DFT results

[r²SCAN+U] CrRuBr3Cl3 (R3): formation energy from the elements = -0.9 eV/atom
[r2SCAN meta-GGA] PbNd2O2 (I4/mmm): formation energy from the elements = -2.7 eV/atom
[DFT (PBE)] Hf3GaC (Pm-3m): formation energy from the elements = -0.5 eV/atom
[r²SCAN+rVV10] GaRh3Se5 (Pmn21): formation energy from the elements = -0.6 eV/atom
[r2SCAN meta-GGA] Sc3Rh5In2 (R-3m): formation energy from the elements = -1.0 eV/atom
[r²SCAN+rVV10] Ba2AsCl (I41/amd): formation energy from the elements = -2.0 eV/atom
[r²SCAN+rVV10] Bi2HgTe3 (R-3m): formation energy from the elements = -0.2 eV/atom
[r2SCAN meta-GGA] hexagonal lanthanum trichloride (P63/m): formation energy from the elements = -2.8 eV/atom [experimental value: formation enthalpy = -2.744 eV/atom (298 K)]